First-principles data

Formula	Space group	Theory	Result
C11H12O5N2	P1	r²SCAN+rVV10	average atomic basin volume of carbon from Bader analysis 9.2 Å³; average atomic basin volume of hydrogen from Bader analysis 5.9 Å³; average atomic basin volume of oxygen from Bader analysis 15.8 Å³; average atomic basin volume of nitrogen from Bader analysis 9.9 Å³
HfCrCo	Amm2	r2SCAN	average atomic basin volume of hafnium from Bader analysis 14.5 Å³; average atomic basin volume of chromium from Bader analysis 14.0 Å³; average atomic basin volume of cobalt from Bader analysis 15.2 Å³
Li₄Ni₃Fe₃Sn₂O₁₆	Cm	r²SCAN+U	average atomic basin volume of lithium from Bader analysis 2.9 Å³; average atomic basin volume of nickel from Bader analysis 7.4 Å³; average atomic basin volume of iron from Bader analysis 7.3 Å³; average atomic basin volume of tin from Bader analysis 10.2 Å³; average atomic basin volume of oxygen from Bader analysis 12.9 Å³
lead borophosphate	P3₁21	r2SCAN	average atomic basin volume of lead from Bader analysis 20.2 Å³; average atomic basin volume of boron from Bader analysis 1.2 Å³; average atomic basin volume of phosphorus from Bader analysis 2.8 Å³; average atomic basin volume of oxygen from Bader analysis 14.2 Å³
Pt₂CuAl	P4/mmm	r2SCAN	average atomic basin volume of platinum from Bader analysis 19.8 Å³; average atomic basin volume of copper from Bader analysis 10.3 Å³; average atomic basin volume of aluminum from Bader analysis 5.1 Å³
LaFeBN	P4/nmm	r2SCAN	average atomic basin volume of lanthanum from Bader analysis 18.5 Å³; average atomic basin volume of iron from Bader analysis 12.8 Å³; average atomic basin volume of boron from Bader analysis 8.1 Å³; average atomic basin volume of nitrogen from Bader analysis 14.1 Å³
Ca₂La	Cmcm	r2SCAN	average atomic basin volume of calcium from Bader analysis 27.4 Å³; average atomic basin volume of lanthanum from Bader analysis 60.3 Å³
Y₆Zn₂₃P	Fm3̄m	r2SCAN	average atomic basin volume of yttrium from Bader analysis 15.6 Å³; average atomic basin volume of zinc from Bader analysis 16.8 Å³; average atomic basin volume of phosphorus from Bader analysis 26.5 Å³
CaAgSn	Imm2	r2SCAN	average atomic basin volume of calcium from Bader analysis 14.7 Å³; average atomic basin volume of silver from Bader analysis 26.8 Å³; average atomic basin volume of tin from Bader analysis 32.4 Å³
Ba2TmSbO6	Fm-3m	r2SCAN	average atomic basin volume of barium from Bader analysis 22.4 Å³; average atomic basin volume of thulium from Bader analysis 11.7 Å³; average atomic basin volume of antimony from Bader analysis 8.7 Å³; average atomic basin volume of oxygen from Bader analysis 13.6 Å³
CuAgAuAl	F4̄3m	r2SCAN	average atomic basin volume of copper from Bader analysis 11.8 Å³; average atomic basin volume of silver from Bader analysis 17.9 Å³; average atomic basin volume of gold from Bader analysis 23.0 Å³; average atomic basin volume of aluminum from Bader analysis 7.5 Å³
beta-PrZnPO	R-3m	r2SCAN	average atomic basin volume of praseodymium from Bader analysis 18.4 Å³; average atomic basin volume of zinc from Bader analysis 13.6 Å³; average atomic basin volume of phosphorus from Bader analysis 25.4 Å³; average atomic basin volume of oxygen from Bader analysis 15.1 Å³
C₁₀H₈Cl₂CuN₂	P1̄	r²SCAN+rVV10	average atomic basin volume of nitrogen from Bader analysis 12.7 Å³; average atomic basin volume of hydrogen from Bader analysis 5.9 Å³; average atomic basin volume of copper from Bader analysis 11.2 Å³; average atomic basin volume of carbon from Bader analysis 10.0 Å³; average atomic basin volume of chlorine from Bader analysis 30.6 Å³
Pr₂BC	C2/m	r²SCAN+rVV10	average atomic basin volume of praseodymium from Bader analysis 29.7 Å³; average atomic basin volume of boron from Bader analysis 12.8 Å³; average atomic basin volume of carbon from Bader analysis 17.6 Å³
Au₂Al	Pnnm	r2SCAN	average atomic basin volume of gold from Bader analysis 21.4 Å³; average atomic basin volume of aluminum from Bader analysis 6.4 Å³
Ni2MnRhO6	R3	r²SCAN+U	average atomic basin volume of nickel from Bader analysis 8.3 Å³; average atomic basin volume of manganese from Bader analysis 7.1 Å³; average atomic basin volume of rhodium from Bader analysis 10.9 Å³; average atomic basin volume of oxygen from Bader analysis 10.5 Å³
YCoGa	C2/m	r2SCAN	average atomic basin volume of yttrium from Bader analysis 16.6 Å³; average atomic basin volume of cobalt from Bader analysis 17.5 Å³; average atomic basin volume of gallium from Bader analysis 22.2 Å³
cubic Ag2O	Pn-3m	r2SCAN	average atomic basin volume of silver from Bader analysis 21.2 Å³; average atomic basin volume of oxygen from Bader analysis 11.5 Å³
Sr₆IrCu	C2/m	r²SCAN+rVV10	average atomic basin volume of strontium from Bader analysis 37.0 Å³; average atomic basin volume of iridium from Bader analysis 62.7 Å³; average atomic basin volume of copper from Bader analysis 54.0 Å³
NH₄(H₂O₂)F	Pnma	r²SCAN+rVV10	average atomic basin volume of nitrogen from Bader analysis 15.3 Å³; average atomic basin volume of hydrogen from Bader analysis 2.1 Å³; average atomic basin volume of oxygen from Bader analysis 16.0 Å³; average atomic basin volume of fluorine from Bader analysis 15.8 Å³
RbPSe₆	Pca2₁	r²SCAN+rVV10	average atomic basin volume of rubidium from Bader analysis 28.2 Å³; average atomic basin volume of phosphorus from Bader analysis 14.9 Å³; average atomic basin volume of selenium from Bader analysis 31.2 Å³
GaHf₄Se₈	R3̄m	r²SCAN+rVV10	average atomic basin volume of gallium from Bader analysis 18.9 Å³; average atomic basin volume of hafnium from Bader analysis 13.3 Å³; average atomic basin volume of selenium from Bader analysis 32.6 Å³
dysprosium oxide	Ia3̄	r2SCAN	average atomic basin volume of dysprosium from Bader analysis 14.0 Å³; average atomic basin volume of oxygen from Bader analysis 15.4 Å³
Sc4Bi2SbAs	P2/m	r²SCAN+rVV10	average atomic basin volume of scandium from Bader analysis 12.2 Å³; average atomic basin volume of bismuth from Bader analysis 39.0 Å³; average atomic basin volume of antimony from Bader analysis 37.5 Å³; average atomic basin volume of arsenic from Bader analysis 33.1 Å³